Simulation summary

Cu3Mn2SbO6 (C2/m, no. 12), start: HSE06
functional: spin-polarised G₀W₀@HSE06 (with r2SCAN+U's spin-orbit coupling added)
QP band gap E_g (G0W0/HSE06, with SOC): 2.73 eV
exchange splitting of the conduction band minimum from G0W0 on top of HSE06 including spin-orbit coupling: 0.00 eV
HSE06+G0W0+SOC energy of the lowest empty d level relative to the conduction band minimum: 2.87 eV

Mn4VO5 (I4/m), start: HSE06
functional: spin-polarised G₀W₀@HSE06 (with PBEsol+U's spin-orbit coupling added)
QP band gap E_g (G0W0/HSE06, with SOC): 2.15 eV
exchange splitting of the conduction band minimum from G0W0 on top of HSE06 including spin-orbit coupling: 0.00 eV
HSE06+G0W0+SOC energy of the lowest empty d level relative to the conduction band minimum: 1.86 eV

NiAs-type MnO (P63/mmc), start: HSE06
functional: spin-polarised G₀W₀@HSE06 (with r2SCAN+U's spin-orbit coupling added)
QP band gap E_g (G0W0/HSE06, with SOC): 3.63 eV
exchange splitting of the conduction band minimum from G0W0 on top of HSE06 including spin-orbit coupling: 0.00 eV
HSE06+G0W0+SOC energy of the lowest empty d level relative to the conduction band minimum: 1.61 eV

CuHgO2 (P21/c, no. 14), start: HSE06
functional: spin-polarised G₀W₀@HSE06 (with r2SCAN+U's spin-orbit coupling added)
QP band gap E_g (G0W0/HSE06, with SOC): 2.90 eV
exchange splitting of the conduction band minimum from G0W0 on top of HSE06 including spin-orbit coupling: 0.00 eV
HSE06+G0W0+SOC energy of the lowest empty d level relative to the conduction band minimum: 0.46 eV